r2SCAN+rVV10 gives BaGa2Bi2 [I4/mmm] an unscreened plasma frequency of 5.40 eV, an rms band velocity at the Fermi level of 10.4 ×10⁵ m/s, a product of resistivity and mean free path of 18.5 ×10⁻¹⁶ Ω m², a lowest free-carrier plasma energy of 1.03 eV, a Drude plasma energy (maximum over directions) of 6.58 eV and an electrical resistivity times electron mean free path (ρ·λ) for transport along the best axis of 12.6 ×10⁻¹⁶ Ω m².
DFT-r2SCAN predicts that tetragonal SrPtAgGa2 [P4/nmm, no. 129] has an unscreened plasma frequency of 4.72 eV, an rms band velocity at the Fermi level of 5.97 ×10⁵ m/s, a product of resistivity and mean free path of 13.7 ×10⁻¹⁶ Ω m², a lowest free-carrier plasma energy of 3.72 eV, a Drude plasma energy (maximum over directions) of 5.15 eV and an electrical resistivity times electron mean free path (ρ·λ) for transport along the best axis of 11.2 ×10⁻¹⁶ Ω m².
DFT-r2SCAN predicts that hexagonal Ta4C2PS [P-6m2, no. 187] has an unscreened plasma frequency of 5.03 eV, an rms band velocity at the Fermi level of 6.52 ×10⁵ m/s, a product of resistivity and mean free path of 13.6 ×10⁻¹⁶ Ω m², a lowest free-carrier plasma energy of 3.54 eV, a Drude plasma energy (maximum over directions) of 5.63 eV and an electrical resistivity times electron mean free path (ρ·λ) for transport along the best axis of 10.9 ×10⁻¹⁶ Ω m².
DFT-r2SCAN predicts that tetragonal ZrTiPdAu [P4mm, no. 99] has an unscreened plasma frequency of 3.18 eV, an rms band velocity at the Fermi level of 3.71 ×10⁵ m/s, a product of resistivity and mean free path of 19.2 ×10⁻¹⁶ Ω m², a lowest free-carrier plasma energy of 2.67 eV, a Drude plasma energy (maximum over directions) of 3.41 eV and an electrical resistivity times electron mean free path (ρ·λ) for transport along the best axis of 17.0 ×10⁻¹⁶ Ω m².